DFT results

[RPBE on r2SCAN geometries] clean Si(100)-p(2×2) buckled-dimer surface after addition of 5.1 HF per nm², recoil ejection of SiF2 from the surface, 1.18 nm² cell, 0 K, initial velocity along the outward normal given to the whole SiF₂ unit, which is anchored by 2 Si-Si bonds and whose Si sits 1.37 Å below the top atom (remark: the same calculation in r2SCAN missed its lab check on differences between elements' cohesive energies): frozen-atom removal energy (to take neutral SiF2 far away with every atom frozen) = 2.77 eV